Computed values

PBEsol+SOC run on CrMoN₂ (P4/mmm), at p = 3 GPa finished: DOS near EF (about ±0.2 eV) = 0.734 states/eV per atom, maximum local spin moment = 2.235 μ_B, magnitude of the largest atomic orbital magnetic moment = 0.035 μ_B
v2-sregTM run on Ti5Nb4Al (P4/mmm), on the lattice of Ti5W4Al finished: DOS near EF (about ±0.2 eV) = 1.548 states/eV per atom
rSCAN run on MoIrCo5Al (Amm2) finished: DOS near EF (about ±0.2 eV) = 1.103 states/eV per atom
MS-PBEl run on Ta₂TiW₅ (Pm) finished: DOS near EF (about ±0.2 eV) = 0.811 states/eV per atom
DFT-HSE06 run on PdPt₇ (Fm-3m) finished: DOS near EF (about ±0.2 eV) = 0.998 states/eV per atom
vdW-DF-cx run on La₂PdSb₂ (P6₃/mmc), at p = 1.5 GPa finished: DOS near EF (about ±0.2 eV) = 0.195 states/eV per atom
HSEsol run on AuPdSb₄ (P4/mmm) finished: DOS near EF (about ±0.2 eV) = 0.296 states/eV per atom
BLYP run on Cr₈Ta (I4/mmm), shear strain of +3.38% between the [100] and [001] directions finished: DOS near EF (about ±0.2 eV) = 0.628 states/eV per atom
DFT-PBEsol run on NiCu2Al3 (P4/mmm) finished: DOS near EF (about ±0.2 eV) = 0.213 states/eV per atom
DFT-PBEsol run on AsB₄GaSb₄ (Cm), biaxially strained by -3.6% in the (001) plane finished: DOS near EF (about ±0.2 eV) = 0.115 states/eV per atom, strain-induced change in total energy = 26.48 meV/atom, average in-plane stress (tensile positive) = -5.878 GPa
DFT-r2SCAN run on Ge₄NiV₅ (Pm) finished: DOS near EF (about ±0.2 eV) = 0.633 states/eV per atom
SOGGA run on Cl₆NiSb (R-3), at p = 3 GPa finished: DOS near EF (about ±0.2 eV) = 0.350 states/eV per atom, spin polarization near EF = -33.12 %, maximum local spin moment = 1.166 μ_B
DFT-HSE06 run on CuP₂Si (I-42d) finished: DOS near EF (about ±0.2 eV) = 0.448 states/eV per atom
BLYP run on BaGeIr (P4/nmm) finished: DOS near EF (about ±0.2 eV) = 0.610 states/eV per atom
DFT-PBEsol run on As₂Ba₂Cd₂O (I4/mmm) finished: DOS near EF (about ±0.2 eV) = 0.153 states/eV per atom
DFT-HSE06 run on aluminium phosphide (P6₃/mmc) finished: DOS near EF (about ±0.2 eV) = 0.046 states/eV per atom